Simulation summary

Q: What does PET-MAD-S 1.6 (machine-learned potential) give for monoclinic Ag1 S3 Se1 Y5 [Cm, monoclinic]?
A: The volume per atom is 23 Å3/atom.

Task: estimate the HSE06 result for a neutral P vacancy (site 1 of 2) in Al3PAsSb [P1] (48-atom cell, from the pure elements) (remark: doubtful: it includes the strain energy of another functional's geometry).
Answer: E_form 4.4 eV

Task: estimate the HSEsol result for Vac(In)⁰ in hexagonal B2 In3 Rh6 Sn2 [P-62m, hexagonal] (26-atom host supercell).
Answer: electronic density of states near the Fermi level (within about 0.4 eV) 0.299 states/eV per atom

Task: estimate the r²SCAN result for monoclinic Ba6 S4 Se1 [C2/m, monoclinic].
Answer: calculated density 4.210 g/cc, avg. NN distance rNN 3.203 Å, unit cell dimension a 7.913 Å, lattice constant b 13.76 Å, lattice parameter c 7.914 Å and cell angle beta (conventional cell) 109.3 deg

Q: What does PET-OMat-S (machine-learned potential) give for monoclinic Hf1 Se5 Ta1 Te1 Zr1 [Cm, monoclinic] (remark: doubtful: it includes the strain energy of another functional's geometry)?
A: The heat of formation is -1.1 eV/atom.

Task: estimate the r²SCAN result for a cubic Cr1 H6 K2 Na1(110) slab [Fm-3m, cubic] (8.5 Å slab).
Answer: net magnetic moment μ 0.3 μB per atom

Task: estimate the PET-OMat-S (machine-learned potential) result for a neutral Pt-on-Pd antisite (site 7 of 7) in Pt3Pd13 [Amm2] (32-atom cell, Pt-rich).
Answer: E_form -0.1 eV

Q: What does HSE06 give for Ir(Nb)⁰ in cubic Ir1 Nb1 Ni4 [F-43m, cubic] (24-atom cell, μi = μi(pure element)) (remark: doubtful: it includes the strain energy of another functional's geometry)?
A: The E_form is -0.3 eV.

Q: What does TPSS give for monoclinic Ag4 C4 N4 S3 Te1 [Pm, monoclinic] (remark: doubtful: it includes the strain energy of another functional's geometry)?
A: The excess enthalpy over a mechanical mixture of Pnnm AgCNS and Pnnm AgCNTe is 7.671 meV atom⁻¹.

Q: What does optB86b-vdW give for a tetragonal Pt1 Rh5(110) slab [P4/mmm, tetragonal] (7.6 Å slab) (remark: doubtful: it includes the strain energy of another functional's geometry)?
A: The surface energy σ is 2.8 J/m².

Q: What does MACE-MPA-0 (machine-learned potential) give for Vac(Mg)⁰ in tetragonal Ir1 Mg1 Pt1 Sc1 [P4mm, tetragonal] (32-atom cell, μi = μi(pure element))?
A: The E_form is 2.7 eV.

Task: estimate the HSE12 result for a tetragonal Ag1 Mg1 Zr1(100) slab [P4/nmm, tetragonal] (11.5 Å slab).
Answer: electronic density of states near the Fermi level (within about 0.2 eV) 0.390 states/eV per atom